Calculated properties

La on Hf's site next to interstitial H in HfZrO4 (space group Pc) (an ordered alloy, in its lowest form at each charge) was studied in DFT-HSE06 (remark: not checked against measurements), where its relaxation volume (charge -2, Fermi level at the valence band top) equals 16.1 Å³, its relaxation volume (charge -2, Fermi level at the conduction band bottom) equals 12.6 Å³, its slope of the formation energy with tensile biaxial strain in the (001) plane (charge -2, Fermi level at the valence band top) equals -209 meV/% and its slope of the formation energy with tensile strain under uniaxial stress along [100] (charge -2, Fermi level at the valence band top) equals -30 meV/%. Within HSE06 on r2SCAN geometries, a Ga atom (neighbours O at 1.83, 1.86 and 1.96 Å; H at 1.55 Å; nearest metal Ga at 3.06 Å; 1.55 Å from the defect) at an O vacancy holding one H (charge -1; as H on metal; the missing O was bonded to 2 Ga and 1 Zn; nearest metals Ga at 2.0 Å, Ga at 2.2 Å, In at 2.6 Å, Zn at 2.6 Å and Ga at 3.3 Å) in low-density amorphous InGaZnO4 (5.24 g/cm³) (remark: such values missed their lab check; a learned potential made the glass; it may ionize in a larger cell; metals trap two of the electrons, and in HSE06 such forms are almost never as stable as charge +1) is found to have a quadrupole coupling C_Q of ⁷¹Ga of -26.2 MHz and a field-gradient asymmetry η of 0.76. gaseous SiN⁺ (triplet, cation of: silicon mononitride) was studied in r2SCAN-D4//ωB97X-D3(BJ) (remark: the singlet is spin-contaminated, so the true gap is probably about twice this), where its electronic energy of the singlet relative to the triplet equals 0.35 eV. Within transition-state theory on rev-vdW-DF2//r2SCAN+rVV10, the reaction O-H* + MoO2Cl2 → O-MoO2Cl* + HCl at a full inhibitor layer of dichlorodimethylsilane (bound by SiMe2Cl2 + H* → SiC2H6Cl* + HCl; 3.6 per nm²) on amorphous Al2O3 with 7.2 OH/nm² (1.11 nm² cell, gas at 10 Pa) (remark: not checked against measurements; one patch of a glass that a learned potential made; the slab has a lower form; with estimated vibrations) is found to have a log10 of the net rate per site in s⁻¹, ignoring competing reactions (250 °C) of -22.8, a log10 of the net rate per site in s⁻¹, ignoring competing reactions (400 °C) of -17.8 and a log10 of the net rate per site in s⁻¹, ignoring competing reactions (550 °C) of -14.5. A free-standing 0.82 nm diameter [110] nanowire of Ir (space group Fm-3m) (10 atoms per repeat) was studied in DFT-r2SCAN (remark: magnetic here, unlike the bulk, perhaps spuriously), where its mean change in bond length on relaxing from the ideal cut equals -2.2 % and its largest distance between nuclei across the wire equals 6.9 Å. An ordered monolayer of the thiol C18H38S (R-SH → RS* + ½ H2, R = octadecyl) on (110) face of bare molybdenum (3.58 molecules per nm², 1 per cell) was studied in optB88-vdW on rev-vdW-DF2 geometries (remark: not checked against measurements; noisy by about 0.05 eV), where its work function of the uncoated surface equals 4.85 eV. HfCl4 adsorbed on bare α-quartz SiO2(0001), closed by siloxane bridges (coverage 0.70 per nm², intact) was studied in r2SCAN+rVV10, where its shortest nonbonded distance from adsorbate Hf to surface O equals 3.59 Å and its largest change in Hf-Cl bond length on adsorption equals 0.005 Å. RhCl(PF3)2* → RhCl(PF3)* + PF3* on Rh(111) precovered with 5.1 H atoms/nm² (1.57 nm² cell) was studied in optB88-vdW//rev-vdW-DF2 (remark: the same calculation in rev-vdW-DF2 missed its lab check on clean surfaces' barriers), where its energy of the transition state relative to the gas-phase reactant equals -3.05 eV and its energy of the transition state less that on the clean surface, both relative to the gas equals 0.22 eV. the prereaction complex for the ligand exchange NbF5(g) + Al(CH3)2Cl(g) → NbClF4(g) + Al(CH3)2F(g) (singlet) was studied in ωB97X-D3(BJ), where its Nb-F distance (bond that the reaction breaks) equals 2.10 Å, its Nb-F Mayer bond order (bond that the reaction breaks) equals 0.36, its Al-Cl distance (bond that the reaction breaks) equals 2.10 Å, its Al-Cl Mayer bond order (bond that the reaction breaks) equals 1.18, its Nb-Cl distance (bond that the reaction forms) equals 4.32 Å and its Nb-Cl Mayer bond order (bond that the reaction forms) equals 0.00. Within LDA on r2SCAN geometries, the (111) intrinsic stacking fault in aluminium arsenide (space group F-43m, No. 216) (with 10×10²⁰ free electrons per cm³) (remark: not checked against measurements) is found to have a fault energy of 46.6 mJ/m². Within r2SCAN ΔSCF on r2SCAN+rVV10 geometries, a C atom (bonded to O and 2 C, and to O of the surface) of intact adsorbed hexafluoroacetylacetone (enol) on bare m-HfO2(-111) surface (coverage 0.76 per nm²) (remark: its lab check passed, but had no case like this; at best metastable, as a reacted form is lower) is found to have a core-level C 1s binding energy (from the vacuum level of the adsorbate-free surface, calibrated to one measured line) of 294.23 eV. Within ωB97M-V//ωB97X-D3(BJ), loss of a neutral Ru atom from gaseous RuS⁺ to give S⁺ (remark: not checked against measurements; a ground state's spin is unsure; an atom's spin-orbit lowering may be too small) is found to have a dissociation energy at 0 K of 5.97 eV.